trigonal potassium palladium fluoride K2PdF6 in P-3m1, V_K^× center, supercell of 27 atoms / r²SCAN / total spin magnetic moment of the cell: 1 Bohr magnetons / highest spin magnetic moment among all atomic sites: 0.141 Bohr magnetons
tetragonal Cs4KAu5 intermetallic in P4/mmm / r²SCAN / unit cell dimension a: 4.235 Å / c lattice constant: 20.75 Å / ρ_calc: 6.939 g/cm^3 / mean NN distance: 3.538 Å / min. internuclear distance: 3.081 Å
1T-Se2V in P-3m1, Ta_V center, substitution level 1/9 / PBEsol+DMFT / largest persistent d-electron local moment in the paramagnet: 0.820 Bohr magnetons / max. d-shell μ_inst: 1.993 Bohr magnetons
hexagonal CoNi3 intermetallic in P-6m2, V_Ni^× center (next to 12 Ni), supercell of 36 atoms / PBEsol+DMFT / largest persistent d-electron local moment in the paramagnet: 1.019 Bohr magnetons / max. d-shell μ_inst: 1.685 Bohr magnetons
Ge2Si in C2, (001) surface, 12.1 Å film, hydrogen-capped / GGA-PBEsol / surface formation energy with respect to the bulk and H2 molecules: 0.353 J/m²
trigonal As8Ga9N in P31m, V_As^× center (site 1 of 3), 36 atoms per supercell, pure elements as reference / PET-OMat-S (machine-learned potential) / formation energy E_f: 2.58 eV
LaAu4 in I4/mmm / r2SCAN+SOC / density of states within about 0.2 eV of the Fermi energy: 0.355 states/eV per atom
Hg3Zn3Se4Te2 in Cm / PET-OMat-S (machine-learned potential) / formation energy: -0.37 eV per atom
orthorhombic INZn2 in Pnma, (001) surface plane, thickness t = 11.8 Å / DFT-LDA / E_vac − E_CBM: 4.67 eV
monoclinic O6SbScSr2 in C2/m, Li_i^× center, supercell of 30 atoms / r²SCAN / maximum atomic displacement in the host lattice: 0.430 Å
trigonal magnesium rhodium aluminum silicide Mg3RhAl3Si2 in P31m / r²SCAN / unit cell dimension a: 6.660 Å / c lattice constant: 3.970 Å
rhombohedral silver copper selenide AgCu8Se6 in R-3, V_Cu^× center (7-fold site), 30 atoms per supercell, pure elements as reference / rev-vdW-DF2 (remark: doubtful: it includes the strain energy of another functional's geometry) / formation energy E_f: 0.11 eV
tetragonal iron palladium phosphide FePdP in P4/nmm, (100) surface plane, thickness t = 10.8 Å / GGA-PBEsol / density of states within about 0.2 eV of the Fermi energy: 0.841 states/eV per atom / DOS spin polarization near EF: -19.90 % / highest spin magnetic moment among all atomic sites: 1.679 Bohr magnetons
monoclinic AuBaSbSe3 in P21/m / GGA-PBEsol / density of states within about 0.4 eV of the Fermi energy: 0.119 states/eV per atom
tetragonal Fe2Pt3Ni intermetallic in P4/mmm, (110) surface plane, thickness t = 5.7 Å / EAM (force field) / surface formation energy: 2.60 J/m²
trigonal CI2Y2 in P-3m1, two-dimensional (2D) nanosheet, 3L / MS1 / effective mass of electrons: 0.35 m_e
tetragonal barium scandium silicide BaScSi in P4/nmm, (100) surface plane, thickness t = 11.9 Å / PET-OMat-S (machine-learned potential) / surface formation energy: 0.68 J/m²
Ti3Sn in Pm-3m, Sc substituting for Ti, 1 in 24 / r²SCAN / density of states within about 0.4 eV of the Fermi energy: 1.330 states/eV per atom
HfO2 in Pmn21, (100) surface, 8.5 Å film / GGA-PBEsol / surface formation energy: 1.93 J/m²
tetragonal Zr4CuGa intermetallic in I422, Cu_Zr^× center, supercell of 24 atoms / r²SCAN / mean outward displacement of first-shell atoms from the defect site: -0.017 Å / maximum atomic displacement in the host lattice: 0.113 Å
Ca2RhPdN in P4/mmm, O substituting for N, 1 in 6 / GGA-PBEsol / density of states within about 0.4 eV of the Fermi energy: 0.458 states/eV per atom
monoclinic cesium rubidium lithium antimonide CsRb3Li2Sb2 in Pm / HSE / median optical transition energy: 3.330 eV
LaAu2 in Imma, (110) surface, 9.8 Å film / PET-OMAD-S (machine-learned potential) / surface formation energy: 0.99 J/m²
tetragonal Nb4Mo intermetallic in I4/m, (110) surface plane, thickness t = 15.4 Å / r²SCAN / surface formation energy: 2.50 J/m²